Calculated properties

formula, space group, functional, remark, formation energy [eV per atom]
tetragonal YMoGe, "P4/nmm, tetragonal", WC, doubtful: it includes the strain energy of another functional's geometry, -0.56
CaCu2O3, Cmmm, r2SCAN+rVV10, doubtful: it includes the strain energy of another functional's geometry, -1.60
orthorhombic Ti3Mn, "Immm, orthorhombic", HSE06, -, 0.19
monoclinic SrCa4CdSe6, "C2/m, monoclinic", rev-vdW-DF2, -, -1.83